tetragonal Rh2IrHf (P4/mmm, no. 123), neutral oxygen interstitial, 32-atom cell, from the pure elements / LDA / formation energy: -0.88 eV
hexagonal Al3Cu2Ba (P6/mmm, no. 191), neutral native aluminum interstitial, 36-atom cell, from the pure elements / r²SCAN (remark: doubtful: a label or description may not fit the structure that was computed) / formation energy: 1.67 eV
Z-phase CrNbN, neutral native nitrogen interstitial, 24-atom cell, from the pure elements / OFR2 (remark: doubtful: it includes the strain energy of another functional's geometry) / formation energy: -0.20 eV
Ti2Ru3Ga (P4/mmm), neutral Ga vacancy, 24-atom cell, from the pure elements / GGA-PBEsol / formation energy: 3.67 eV
tetragonal YBaB12 (P4/mmm, no. 123), neutral boron vacancy defect (site 1 of 3), 28-atom cell, from the pure elements / HSE (remark: doubtful: it includes the strain energy of another functional's geometry) / formation energy: 4.67 eV
trigonal PtTiTe4 (P-3m1, no. 164), neutral tellurium vacancy defect (next to 3 Pt), 24-atom cell, from the pure elements / r2SCAN+D3(BJ) / formation energy: 1.85 eV
Au3CuSn4 (P-3m1), neutral Au vacancy (site 2 of 4), 48-atom cell, from the pure elements / r2SCAN+SOC (remark: doubtful: it includes the strain energy of another functional's geometry) / formation energy: 0.53 eV
monoclinic Al2Ga3InN6 (P2, no. 3), neutral antisite indium on the gallium sublattice (site 1 of 2), 24-atom cell, from the pure elements / r2SCAN-L (remark: doubtful: it includes the strain energy of another functional's geometry) / formation energy: 1.53 eV
orthorhombic AlPtRuMo5 (Pmm2, no. 25), neutral ruthenium vacancy defect, 32-atom cell, from the pure elements / GGA-PBEsol / formation energy: 2.71 eV
cubic VAu3Se4 (P-43m, no. 215), neutral selenium vacancy defect, 32-atom cell, from the pure elements / LDA (remark: doubtful: it includes the strain energy of another functional's geometry) / formation energy: 1.19 eV
tetragonal Sn5La8Te (I-4, no. 82), neutral antisite tin on the lanthanum sublattice (site 1 of 2), 28-atom cell, from the pure elements / r²SCAN / formation energy: 1.32 eV
HfWTi3C5 (R3m), neutral Ti-on-W antisite, 40-atom cell, from the pure elements / GGA-PBEsol / formation energy: -2.06 eV
triclinic Zr4YO9 (P1, no. 1), neutral oxygen vacancy defect (site 2 of 9), 28-atom cell, from the pure elements / vdW-DF-cx (remark: doubtful: it includes the strain energy of another functional's geometry) / formation energy: 5.93 eV
monoclinic Al3Ru8Ti5 (P2/m, no. 10), neutral titanium vacancy defect (next to 8 Ru), 32-atom cell, from the pure elements / GGA-PBEsol / formation energy: 5.20 eV
cubic MnCu3LiS4 (P-43m, no. 215), neutral lithium vacancy defect, 36-atom cell, from the pure elements / SevenNet-0 (machine-learned potential) / formation energy: 1.80 eV
InAlO3 (R3), neutral Al vacancy (site 1 of 2), 40-atom cell, from the pure elements / PET-OMat-S+D3(BJ) (machine-learned potential) / formation energy: 12.20 eV
trigonal MoNb5C3N3 (P3m1, no. 156), neutral nitrogen vacancy defect (site 1 of 3), 48-atom cell, from the pure elements / PET-OMat-S (machine-learned potential) / formation energy: 1.94 eV
orthorhombic NiPt6Co2 (Fmmm, no. 69), neutral platinum vacancy defect (next to 3 Co, 1 Ni and 8 Pt), 27-atom cell, from the pure elements / LDA (remark: doubtful: it includes the strain energy of another functional's geometry) / formation energy: 2.20 eV
triclinic SnPb7S6Se2 (P-1, no. 2), neutral lead vacancy defect (next to 3 S and 3 Se), 32-atom cell, from the pure elements / WC (remark: doubtful: it includes the strain energy of another functional's geometry) / formation energy: 2.40 eV
Ti3ZrTe8, neutral titanium vacancy defect in a sheet, 36-atom cell, from the pure elements / PET-OMat-S (machine-learned potential) / formation energy: 3.61 eV
Li2ThTl2S4 (C2/m), neutral Th vacancy, 36-atom cell, from the pure elements / MACE-MPA-0 (machine-learned potential) / formation energy: 7.93 eV
monoclinic Cd2Rb2OSe2 (C2/m, no. 12), neutral oxygen vacancy defect, 28-atom cell, from the pure elements / GGA-PBEsol / formation energy: 2.69 eV
orthorhombic Zn5Sc6Si (Cmmm, no. 65), neutral antisite scandium on the zinc sublattice (site 2 of 3), 36-atom cell, from the pure elements / GGA-PBEsol / formation energy: 1.61 eV
trigonal Ni2HfAs2 (P-3m1, no. 164), neutral antisite hafnium on the nickel sublattice, 30-atom cell, from the pure elements / HSE (remark: doubtful: it includes the strain energy of another functional's geometry) / formation energy: -0.12 eV
orthorhombic Ir7Nb5 (Pmm2, no. 25), neutral niobium vacancy defect (site 3 of 3), 24-atom cell, Ir-rich / r²SCAN / formation energy: 1.91 eV
monoclinic Pd3PtSe8 (C2/m, no. 12), neutral palladium vacancy defect (site 1 of 2), 36-atom cell, from the pure elements / rVV10 / formation energy: 1.83 eV
In5Al3As8 (Pm), neutral In vacancy (site 2 of 5), 32-atom cell, from the pure elements / r²SCAN (remark: doubtful) / formation energy: 3.67 eV
tetragonal Bi4Ag3YBa2 (P-4m2, no. 115), neutral hydrogen interstitial, 30-atom cell, from the pure elements / vdW-DF2 (remark: doubtful: it includes the strain energy of another functional's geometry) / formation energy: -0.48 eV
trigonal AlFeF6 (P-31c, no. 163), neutral aluminum vacancy defect, 48-atom cell, from the pure elements / HSE (remark: doubtful: it includes the strain energy of another functional's geometry) / formation energy: 19.22 eV
KLiZnTe2 (I-4m2), neutral Li interstitial, 25-atom cell, from the pure elements / HSE (remark: doubtful: it includes the strain energy of another functional's geometry) / formation energy: 1.18 eV
monoclinic Zn2Rb2OS2 (C2/m, no. 12), neutral oxygen vacancy defect, 28-atom cell, from the pure elements / optB88-vdW (remark: doubtful: it includes the strain energy of another functional's geometry) / formation energy: 4.46 eV
rhombohedral Y8As3Te4Se (R-3m, no. 166), neutral arsenic vacancy defect, 32-atom cell, from the pure elements / r2SCAN+SOC (remark: doubtful: it includes the strain energy of another functional's geometry) / formation energy: 4.55 eV